{"formula": "monoclinic ZrO₂", "sg": "#14", "case": "C–Ti defect pair (C_O–Ti_Zr), charge +1, spin 1/2, on the O site with 3 Zr at a mean 2.09 Å, about C1 symmetry, nucleus: Zr with 6 O at 2.04 to 2.28 Å and 1 C at 2.39 Å, 2.39 Å from the atom with the most spin", "xc": "r2SCAN on HSE06 geometries", "remark": "hardly checked against measurements for such a metal; this charge is never the stable one; the isotropic part lacks core polarization; in a test radical the isotropic part was over 25% off the all-electron value", "⁹¹Zr anisotropic hyperfine coupling constant b (A∥ = a + 2b) [MHz]": -2.41}
{"formula": "ordered Hf₀.₅Zr₀.₅O₂", "sg": "#7", "case": "N–W defect pair (N_O–W_Hf), polar orthorhombic phase, Hf and Zr in alternate (001) planes, charge -1, spin 1, on the O site with 2 Hf and 2 Zr at a mean 2.19 Å, about C1 symmetry, nucleus: Zr with 6 O at 2.11 to 2.33 Å and 1 N at 2.18 Å, 3.35 Å from the atom with the most spin", "xc": "r2SCAN on HSE06 geometries", "remark": "hardly checked against measurements for such a metal; the isotropic part lacks core polarization; in a test radical the isotropic part was over 25% off the all-electron value", "⁹¹Zr anisotropic hyperfine coupling constant b (A∥ = a + 2b) [MHz]": -0.64}